[r2SCAN with HSE06 band edges] LaHPo (P6̄m2, hexagonal), Mg at the La position, in the growth that favours it most: formation energy (EF = Eg/2) = 2.50 eV